{"formula": "Fe2Al", "sg": "No. 164", "xc": "r²SCAN+SOC", "theoretical energy band gap [eV]": 0.0}
{"formula": "CaZrIr2Al", "sg": "No. 119", "xc": "r²SCAN+D3(BJ)", "theoretical energy band gap [eV]": 0.0}